| Crystal | Space group | Case | Method | Remark | Result |
|---|---|---|---|---|---|
| Lu2FeAl3 | R-3m | - | r2SCAN | - | density of states within about 0.4 eV of the Fermi level 0.663 states/eV per atom; spin polarisation near the Fermi level -13.19 %; largest spin moment on one atom 2.695 μB |
| ZrSiC2 | #156 | substitutional vanadium on the Zr site (site 3 of 3), 11.1% V doping | PBEsol | doubtful | net spin moment of the cell 0.250 μB; largest spin moment on one atom 0.074 μB |
| TlIn | R-3m | (10-10) surface, 7.0 Å film | PBE | - | surface energy 0.26 J/m2 |
| In2Al3As4P | #44 | - | PBEsol | - | formation energy -0.35 eV/atom |